Computed values

Ge_Al-V_O in α-aluminum(III) oxide in R-3c (spin state with total moment 0 μB for defect charge -1 and 1 μB for defect charge -2) was studied in DD-r2SCAN, where its generalized coordinate change ΔQ, charge states -1/-2 equals 6.97 amu^½ Å and its largest shift in atomic position between the relaxed -1 and -2 charge states equals 0.74 Å.
Within HSE06 hybrid DFT, O_Si in diamond cubic elemental silicon in Fd-3m (spin state with total moment 0 μB for defect charge 0 and 1 μB for defect charge -1) (remark: it has rearranged away from the named sites) is found to have a generalized coordinate change ΔQ, charge states 0/-1 of 2.48 amu^½ Å and a largest shift in atomic position between the relaxed 0 and -1 charge states of 0.21 Å.
Be_Si-Mg_Si in 4H-carborundum (hh configuration (hexagonal Si site + hexagonal Si site), total magnetic moment 1 μB for q = -1 and 0 μB for q = -2, metastable configuration for q = -2) was studied in r2SCAN meta-GGA (remark: the spin is unsure), where its generalized coordinate change ΔQ, charge states -1/-2 equals 0.65 amu^½ Å and its largest shift in atomic position between the relaxed -1 and -2 charge states equals 0.06 Å.
C on O's site next to interstitial Cu in α-quartz SiO2 in P3221 (net spin 0 μB at charge +3 and 1 μB at charge +2, in a metastable form at charge +2) was studied in r2SCAN meta-GGA (remark: the same atoms are lower as another defect; the pair isn't bound at some charges; an unsure charge correction), where its generalized coordinate change ΔQ, charge states +3/+2 equals 7.46 amu^½ Å and its largest shift in atomic position between the relaxed +3 and +2 charge states equals 0.87 Å.
Within r2SCAN meta-GGA, Mo_In-V_In in c-diindium trioxide (on In bonded to 6 O at 2.19 Å on average and In bonded to 6 O at 2.19 Å on average, magnetization 0 μB per cell at charge +2 and 1 μB per cell at charge +1, not the lowest-energy form at charge +1) (remark: one charge is never the lowest (negative U)) is found to have a generalized coordinate change ΔQ, charge states +2/+1 of 2.21 amu^½ Å and a largest shift in atomic position between the relaxed +2 and +1 charge states of 0.24 Å.
Within HISS, V_O-H_i in monoclinic hafnium(IV) oxide in P2_1/c (O site type: 3 × Hf at mean 2.08 Å, spin polarization 1 μB at q = +2 and 0 μB at q = +1, metastable minimum used for q = +2) (remark: one charge is never the lowest (negative U); the pair isn't bound at some charges) is found to have a generalized coordinate change ΔQ, charge states +2/+1 of 3.54 amu^½ Å and a largest shift in atomic position between the relaxed +2 and +1 charge states of 0.16 Å.
V_Ga-H_i in monoclinic gallium sesquioxide (Ga site type: 4 × O at mean 1.84 Å, spin polarization 2 μB at q = 0 and 1 μB at q = -1, metastable minimum used for q = 0) was studied in HSE06 hybrid DFT (remark: one charge is never the lowest (negative U); the spin is unsure), where its generalized coordinate change ΔQ, charge states 0/-1 equals 2.64 amu^½ Å and its largest shift in atomic position between the relaxed 0 and -1 charge states equals 0.23 Å.
Within DD-r2SCAN, N on C's site in C in Fd-3m (net spin 0 μB at charge +1 and 1 μB at charge 0) is found to have a generalized coordinate change ΔQ, charge states +1/0 of 1.44 amu^½ Å and a largest shift in atomic position between the relaxed +1 and 0 charge states of 0.25 Å.
V_Al-V_N in wurtzite aluminium nitride in P6_3mc (total spin moment of 1 μB in the +1 charge state and 0 μB in the 0 charge state, with a metastable structure in the 0 charge state) was studied in HSE06 hybrid DFT, where its generalized coordinate change ΔQ, charge states +1/0 equals 1.22 amu^½ Å and its largest shift in atomic position between the relaxed +1 and 0 charge states equals 0.11 Å.